Computed values

PBEsol on r²SCAN+rVV10 geometries gives a free-standing (010) film of 6 cation layers cut from polar orthorhombic (Pca21) ZrO2 (polar axis c, 2×1 cell, bare, doped with 2 N for O and 1 O vacancy per 54 Å² cell, dopants in the outermost cation layer) (remark: the same calculation in r2SCAN+rVV10 missed its lab check; includes a rearrangement of a face with the dopants in the middle) a segregation energy relative to dopants at the film center (negative when segregation is favored) of -0.057 eV per N.